Crystal; Symmetry; System; Functional; Remark; Result
MgMoN2; P63/mmc, No. 194; ε_[0001] = +2%, uniaxial; vdW-DF-C09; -; "strain energy Es 5.978 meV atom⁻¹; tension-positive uniaxial stress 9.845 GPa"
Li2TaNbO6; Amm2; +1% biaxial strain in the (001) plane; r2SCAN meta-GGA; -; "strain energy Es 1.256 meV atom⁻¹; avg. in-plane stress (+ = tension) 1.436 GPa"
LaH2I; P-3m1; +3.6% shear strain between [11-20] and [0001]; r2SCAN+rVV10+SOC; -; "strain energy Es 0.710 meV atom⁻¹; σ_shear 0.295 GPa"
AlB3N4; Pm, No. 6; uniaxial ε_[001] = -1.5%, ε⊥ = 0; rev-vdW-DF2; -; "strain energy Es 2.029 meV atom⁻¹; tension-positive uniaxial stress -5.628 GPa"
Mg2Cd4TeSSe4; C2/m, No. 12; under biaxial strain of -0.75% in the (001) plane; N12; -; "strain energy Es 1.062 meV atom⁻¹; avg. in-plane stress (+ = tension) -0.827 GPa"
MgCdPt2In2; P-4m2, No. 115; under biaxial strain of -2% in the (001) plane; PET-OMAD-S (machine-learned potential); -; "strain energy Es 4.916 meV atom⁻¹; avg. in-plane stress (+ = tension) -1.857 GPa"
zinc blende ZnO; -; ε_[110] = -0.8%, uniaxial; DFT (PBEsol); -; "strain energy Es 0.381 meV atom⁻¹; tension-positive uniaxial stress -0.879 GPa"
GaAl2As3; I-4m2, No. 119; ε_[001] = -2%, uniaxial; r2SCAN meta-GGA; -; "strain energy Es 2.336 meV atom⁻¹; tension-positive uniaxial stress -1.581 GPa"
bismuthinite (Bi2S3); Pnma; -0.8% uniaxial strain along [001]; PET-OMat-S+D3(BJ) (machine-learned potential); -; "strain energy Es 0.263 meV atom⁻¹; tension-positive uniaxial stress -0.456 GPa"
Pb3CdSSe3; Imm2, No. 44; under biaxial strain of -0.5% in the (001) plane; r2SCAN+rVV10; -; "strain energy Es 0.602 meV atom⁻¹; avg. in-plane stress (+ = tension) -0.725 GPa"
Pt3RhCu2Al6; I4mm, No. 107; under biaxial strain of +2% in the (001) plane, other dimensions fixed; PET-OMat-S (machine-learned potential); -; "strain energy Es 10.71 meV atom⁻¹; avg. in-plane stress (+ = tension) 5.786 GPa"
Sn2GeSi; R3m; +3% biaxial strain in the (0001) plane, other dimensions held; DFT-LDA; -; "strain energy Es 20.98 meV atom⁻¹; avg. in-plane stress (+ = tension) 3.794 GPa"
WZ indium monoarsenide; -; ε_[0001] = +0.8%, uniaxial; LAK; -; "strain energy Es 0.600 meV atom⁻¹; tension-positive uniaxial stress 0.873 GPa"
In4N2PSb; P3m1, No. 156; under biaxial strain of -2% in the (0001) plane; r2SCAN meta-GGA; doubtful; strain energy Es 6.251 meV atom⁻¹
hexagonal diamond elemental silicon; P63/mmc, No. 194; ε_[0001] = +0.5%, uniaxial; GFN1-xTB (tight binding); -; "strain energy Es 0.264 meV atom⁻¹; tension-positive uniaxial stress 0.761 GPa"
K2Li2SeTe; P4mm; -2.4% uniaxial strain along [110]; DFT (PBEsol); -; "strain energy Es 2.151 meV atom⁻¹; tension-positive uniaxial stress -1.054 GPa"